crystal; symmetry; theory; result
CrF₆Ga; R-3; HSE06; sizes of the largest moments within atomic spheres (Cr) 2.44 μB
AuHf₂Rh; P4/mmm; r²SCAN; "nearest neighbours (Hf–Rh) 2.81 Å; nearest neighbours (Hf–Au) 2.95 Å"
AsK₃Mg₂O₆; C2/m; r²SCAN; "energy above hull 217 meV/atom; cohesive energy 4.18 eV/atom; density 3.81 g/cm³"
BaCo4Sb12; Im-3; r²SCAN; mean spins with what they induce (Co) 0.50 μB